Relaxed structures from a DFT study of OH adsorbed on Ru/Si-terminated CsCl-type RuSi(110) precovered with 14.4 Si per nm²

They can include metastable forms and reference structures, such as a clean host or a free molecule. Learned potentials proposed many of the starting structures, and made any amorphous part.

A slab (HORu32Si46), relaxed in rev-vdW-DF2 with the first 32 atoms held:
80
Lattice="10.1525 0 0 -3.3842 9.5719 0 0 0 25" pbc="T T F"
Ru 0.846 1.196 6
Si 3.384 1.196 6
Ru 5.922 1.196 6
Si 8.46 1.196 6
Si 0 3.59 6
Ru 2.538 3.59 6
Si 5.076 3.59 6
Ru 7.614 3.59 6
Ru -0.846 5.982 6
Si 1.692 5.982 6
Ru 4.23 5.982 6
Si 6.768 5.982 6
Si -1.692 8.375 6
Ru 0.846 8.375 6
Si 3.384 8.375 6
Ru 5.922 8.375 6
Si 0 0 8.072
Ru 2.538 0 8.072
Si 5.076 0 8.072
Ru 7.614 0 8.072
Ru -0.846 2.393 8.072
Si 1.692 2.393 8.072
Ru 4.23 2.393 8.072
Si 6.768 2.393 8.072
Si -1.692 4.786 8.072
Ru 0.846 4.786 8.072
Si 3.384 4.786 8.072
Ru 5.922 4.786 8.072
Ru -2.538 7.179 8.072
Si 0 7.179 8.072
Ru 2.538 7.179 8.072
Si 5.076 7.179 8.072
Si 3.364 1.187 10.133
Ru 5.913 1.207 10.121
Si 8.488 1.212 10.144
Ru 2.538 3.591 10.15
Si 5.061 3.57 10.124
Ru 7.628 3.594 10.139
Ru 4.238 5.979 10.146
Si 6.757 5.98 10.147
Ru 0.832 8.381 10.118
Si 3.407 8.388 10.136
Ru 5.929 8.375 10.141
Ru 0.843 1.206 10.171
Si 0.023 3.603 10.195
Ru -0.843 5.989 10.162
Si 1.719 6.005 10.171
Si -1.716 8.356 10.157
Si 5.032 0.007 12.086
Si 6.783 2.392 12.113
Si 8.442 4.809 12.142
Ru 7.69 0.082 12.169
Ru 4.2 2.315 12.226
Si 1.716 2.363 12.226
Ru 5.866 4.724 12.206
Si 3.434 4.76 12.163
Ru 0.955 4.883 12.237
Ru 7.56 7.119 12.248
Si 0.065 7.177 12.179
Si 5.104 7.172 12.244
Ru 2.599 7.339 12.183
Ru -0.916 9.498 12.223
Si 10.139 0.025 12.283
Ru -0.828 2.509 12.29
Si 2.709 9.054 14.243
Si 3.795 0.39 14.343
Si 7.603 1.411 14.289
Si 5.708 3.128 14.285
Si 7.067 5.185 14.335
Si -1.052 8.014 14.32
Si 0.621 2.171 14.411
Si -0.903 4.045 14.386
Si 2.569 5.198 14.411
Si 3.977 7.084 14.44
Si 3.248 2.733 14.517
Si 0.38 6.018 14.467
Si 6.667 7.567 14.526
Si 9.548 0.31 15.257
O 9.556 0.115 16.916
H 9.445 0.92 17.449

A slab (HORu32Si46), relaxed in rev-vdW-DF2 with the first 32 atoms held:
80
Lattice="10.1525 0 0 -3.3842 9.5719 0 0 0 25" pbc="T T F"
Ru 0.846 1.196 6
Si 3.384 1.196 6
Ru 5.922 1.196 6
Si 8.46 1.196 6
Si 0 3.59 6
Ru 2.538 3.59 6
Si 5.076 3.59 6
Ru 7.614 3.59 6
Ru -0.846 5.982 6
Si 1.692 5.982 6
Ru 4.23 5.982 6
Si 6.768 5.982 6
Si -1.692 8.375 6
Ru 0.846 8.375 6
Si 3.384 8.375 6
Ru 5.922 8.375 6
Si 0 0 8.072
Ru 2.538 0 8.072
Si 5.076 0 8.072
Ru 7.614 0 8.072
Ru -0.846 2.393 8.072
Si 1.692 2.393 8.072
Ru 4.23 2.393 8.072
Si 6.768 2.393 8.072
Si -1.692 4.786 8.072
Ru 0.846 4.786 8.072
Si 3.384 4.786 8.072
Ru 5.922 4.786 8.072
Ru -2.538 7.179 8.072
Si 0 7.179 8.072
Ru 2.538 7.179 8.072
Si 5.076 7.179 8.072
Si 3.417 1.234 10.133
Ru 2.537 3.586 10.126
Si 5.1 3.621 10.133
Ru 7.61 3.577 10.122
Ru 4.216 5.985 10.138
Si -1.674 8.405 10.14
Ru 0.838 8.368 10.123
Ru 5.934 8.369 10.123
Si 8.428 1.149 10.171
Ru 0.842 1.196 10.152
Ru 5.914 1.187 10.152
Si -0.021 3.542 10.166
Si 1.661 5.933 10.17
Ru -0.861 5.974 10.167
Si 6.788 6.008 10.159
Si 3.362 8.329 10.15
Si 0.021 0.042 12.213
Ru 2.641 0.137 12.2
Ru 9.142 2.261 12.218
Si 1.7 2.369 12.196
Si 6.713 2.451 12.189
Ru 4.294 2.554 12.209
Ru 0.775 4.598 12.221
Si -1.66 4.72 12.187
Si 3.418 4.821 12.204
Ru 6.021 4.936 12.178
Ru 2.388 7.044 12.212
Si -0.045 7.227 12.154
Si 5.08 7.152 12.184
Ru -2.483 7.351 12.247
Ru 4.164 9.382 12.192
Si 1.738 9.53 12.177
Si 7.461 5.788 14.201
Si 4.125 1.062 14.265
Si 6.429 0.288 14.406
Si -0.166 1.373 14.441
Si -0.375 4.976 14.445
Si 3.239 6.134 14.442
Si 0.977 6.9 14.413
Si 7.753 2.244 14.46
Si 1.284 3.294 14.501
Si 3.883 3.61 14.451
Si 4.581 8.091 14.468
Si 7.099 8.373 14.496
Si -0.643 8.719 14.48
Si 6.186 4.016 15.15
O 6.066 4.158 16.815
H 6.847 4.497 17.285

A slab (HORu32Si46), relaxed in rev-vdW-DF2 with the first 32 atoms held:
80
Lattice="10.1525 0 0 -3.3842 9.5719 0 0 0 25" pbc="T T F"
Ru 0.846 1.196 6
Si 3.384 1.196 6
Ru 5.922 1.196 6
Si 8.46 1.196 6
Si 0 3.59 6
Ru 2.538 3.59 6
Si 5.076 3.59 6
Ru 7.614 3.59 6
Ru -0.846 5.982 6
Si 1.692 5.982 6
Ru 4.23 5.982 6
Si 6.768 5.982 6
Si -1.692 8.375 6
Ru 0.846 8.375 6
Si 3.384 8.375 6
Ru 5.922 8.375 6
Si 0 0 8.072
Ru 2.538 0 8.072
Si 5.076 0 8.072
Ru 7.614 0 8.072
Ru -0.846 2.393 8.072
Si 1.692 2.393 8.072
Ru 4.23 2.393 8.072
Si 6.768 2.393 8.072
Si -1.692 4.786 8.072
Ru 0.846 4.786 8.072
Si 3.384 4.786 8.072
Ru 5.922 4.786 8.072
Ru -2.538 7.179 8.072
Si 0 7.179 8.072
Ru 2.538 7.179 8.072
Si 5.076 7.179 8.072
Si 3.361 1.164 10.136
Ru 2.541 3.579 10.126
Ru 7.61 3.601 10.136
Si 6.745 5.948 10.144
Si -1.712 8.339 10.113
Ru 0.851 8.381 10.119
Si 3.402 8.421 10.144
Ru 5.921 8.378 10.133
Ru 0.845 1.193 10.15
Ru 5.927 1.21 10.17
Si 8.494 1.24 10.162
Si 5.051 3.548 10.182
Si 0.037 3.637 10.172
Ru -0.853 5.997 10.167
Si 1.728 6.012 10.152
Ru 4.237 5.975 10.156
Si 5.019 7.227 12.13
Si 5.038 0.018 12.173
Ru 7.772 0.151 12.236
Si 1.654 2.341 12.221
Si 6.812 2.388 12.197
Ru -0.773 2.593 12.223
Si 3.424 4.762 12.169
Si 8.389 4.816 12.163
Ru 1.018 4.916 12.212
Si 0.078 7.145 12.166
Ru 2.62 7.379 12.215
Ru -0.948 9.397 12.195
Si -3.348 9.566 12.184
Ru 4.062 2.245 12.252
Ru 5.85 4.647 12.28
Ru 7.442 7.074 12.255
Si -1.311 7.666 14.222
Si 5.349 2.857 14.348
Si 6.131 6.811 14.326
Si 9.029 0.388 14.406
Si -1.12 3.915 14.415
Si 0.217 5.829 14.44
Si 3.686 6.788 14.405
Si 3.326 0.058 14.499
Si 6.815 0.982 14.466
Si 0.398 2.126 14.492
Si 2.34 4.866 14.475
Si 2.144 8.601 14.481
Si 2.968 2.454 14.563
Si 6.766 4.615 14.71
O 6.109 8.471 15.365
H 7.041 8.591 15.697

A slab (HORu32Si46), relaxed in rev-vdW-DF2 with the first 32 atoms held:
80
Lattice="10.1525 0 0 -3.3842 9.5719 0 0 0 25" pbc="T T F"
Ru 0.846 1.196 6
Si 3.384 1.196 6
Ru 5.922 1.196 6
Si 8.46 1.196 6
Si 0 3.59 6
Ru 2.538 3.59 6
Si 5.076 3.59 6
Ru 7.614 3.59 6
Ru -0.846 5.982 6
Si 1.692 5.982 6
Ru 4.23 5.982 6
Si 6.768 5.982 6
Si -1.692 8.375 6
Ru 0.846 8.375 6
Si 3.384 8.375 6
Ru 5.922 8.375 6
Si 0 0 8.072
Ru 2.538 0 8.072
Si 5.076 0 8.072
Ru 7.614 0 8.072
Ru -0.846 2.393 8.072
Si 1.692 2.393 8.072
Ru 4.23 2.393 8.072
Si 6.768 2.393 8.072
Si -1.692 4.786 8.072
Ru 0.846 4.786 8.072
Si 3.384 4.786 8.072
Ru 5.922 4.786 8.072
Ru -2.538 7.179 8.072
Si 0 7.179 8.072
Ru 2.538 7.179 8.072
Si 5.076 7.179 8.072
Si 3.363 1.17 10.141
Ru 2.548 3.581 10.123
Ru 7.625 3.598 10.121
Si 6.746 5.949 10.134
Ru 4.222 5.995 10.138
Si -1.716 8.333 10.133
Ru 0.85 8.386 10.123
Ru 5.926 8.376 10.126
Ru 0.845 1.2 10.151
Ru 5.924 1.214 10.166
Si 8.498 1.232 10.165
Si 0.033 3.635 10.17
Si 5.058 3.562 10.159
Ru -0.841 5.994 10.153
Si 1.727 6.018 10.151
Si 3.419 8.421 10.17
Si 0.025 0.001 12.197
Si 5.017 0.027 12.156
Ru 7.767 0.129 12.218
Ru 4.086 2.283 12.246
Si 1.659 2.358 12.214
Si 6.841 2.386 12.188
Ru -0.776 2.589 12.216
Ru 5.813 4.644 12.177
Si 3.411 4.79 12.185
Si 8.387 4.817 12.188
Ru 1.002 4.909 12.194
Si 0.056 7.15 12.178
Si 5.053 7.139 12.199
Ru 7.484 7.065 12.212
Ru 2.613 7.364 12.212
Ru -0.94 9.43 12.199
Si 5.493 2.988 14.207
Si -1.321 7.715 14.266
Si 7.024 1.079 14.445
Si 0.341 2.086 14.44
Si 0.182 5.806 14.408
Si 3.754 6.859 14.438
Si 6.345 7.08 14.442
Si 2.275 8.736 14.416
Si 3.406 0.086 14.483
Si 9.163 0.077 14.501
Si 2.932 2.473 14.497
Si -1.219 3.904 14.458
Si 2.36 4.939 14.47
Si 6.737 4.762 15.16
O 6.565 4.664 16.825
H 6.643 5.503 17.309

A slab (HORu32Si46), relaxed in rev-vdW-DF2 with the first 32 atoms held:
80
Lattice="10.1525 0 0 -3.3842 9.5719 0 0 0 25" pbc="T T F"
Ru 0.846 1.196 6
Si 3.384 1.196 6
Ru 5.922 1.196 6
Si 8.46 1.196 6
Si 0 3.59 6
Ru 2.538 3.59 6
Si 5.076 3.59 6
Ru 7.614 3.59 6
Ru -0.846 5.982 6
Si 1.692 5.982 6
Ru 4.23 5.982 6
Si 6.768 5.982 6
Si -1.692 8.375 6
Ru 0.846 8.375 6
Si 3.384 8.375 6
Ru 5.922 8.375 6
Si 0 0 8.072
Ru 2.538 0 8.072
Si 5.076 0 8.072
Ru 7.614 0 8.072
Ru -0.846 2.393 8.072
Si 1.692 2.393 8.072
Ru 4.23 2.393 8.072
Si 6.768 2.393 8.072
Si -1.692 4.786 8.072
Ru 0.846 4.786 8.072
Si 3.384 4.786 8.072
Ru 5.922 4.786 8.072
Ru -2.538 7.179 8.072
Si 0 7.179 8.072
Ru 2.538 7.179 8.072
Si 5.076 7.179 8.072
Ru 0.879 1.19 10.128
Si 3.411 1.224 10.118
Si 8.438 1.153 10.141
Ru 7.591 3.592 10.123
Si 6.788 6.005 10.124
Si -1.687 8.395 10.13
Ru 0.835 8.369 10.121
Ru 5.906 1.197 10.155
Si -0.015 3.551 10.155
Ru 2.558 3.593 10.158
Si 5.1 3.606 10.154
Si 1.675 5.941 10.172
Ru -0.869 5.983 10.158
Ru 4.234 5.985 10.158
Si 3.359 8.332 10.173
Ru 5.929 8.38 10.155
Ru 9.197 2.279 12.122
Si -0.044 7.211 12.103
Si 0.024 0.042 12.223
Ru 2.621 0.143 12.201
Si 6.81 2.314 12.202
Si 1.726 2.382 12.175
Ru 0.758 4.637 12.215
Si 8.457 4.708 12.178
Ru 5.996 4.933 12.216
Ru 2.37 7.063 12.221
Si 5.097 7.163 12.181
Ru 4.13 9.432 12.22
Si 1.702 9.531 12.165
Ru 4.335 2.536 12.293
Si 3.401 4.808 12.255
Ru -2.479 7.332 12.289
Si 3.914 0.83 14.279
Si 5.878 3.573 14.266
Si 7.274 5.696 14.274
Si 0.863 6.686 14.35
Si -0.895 8.393 14.323
Si 6.267 0.122 14.42
Si 9.589 1.223 14.389
Si 0.957 3.027 14.421
Si -0.555 4.819 14.432
Si 4.363 7.889 14.412
Si 3.095 5.913 14.491
Si 6.856 8.215 14.54
Si 3.506 3.261 14.577
Si 7.46 1.991 15.198
O 7.584 2.243 16.847
H 6.9 2.785 17.272
